Simulation summary

With DFT (PBEsol), we obtain for BiCuS₂ (R3̄m, no. 166) (remark: without LO-TO splitting) a highest phonon wavenumber at q = 0 (without LO–TO splitting) of 431 1/cm.